First-principles data

compound  symmetry  method  calculated band gap Eg [eV]
Ti2IrAl5  No. 12  LDA (VWN)  0.00